At the ωB97X-D3(BJ) level, the gas-phase protolysis Co(EtCp)2 + HCl → Co(EtCp)Cl + EtCpH (EtCpH: 1-ethylcyclopentadiene) shows a reacting Co-C bond length in reactant 1 of 2.08 angstrom, a MBO of the reacting Co–C bond in reactant 1 of 2.16, a first reactant's Hirshfeld charge on cobalt of 0.11 e, a bond distance d(H–Cl) (reactant 2, reacting bond) of 1.28 angstrom and a Mayer bond order of the second reactant's reacting hydrogen–chlorine bond of 0.99.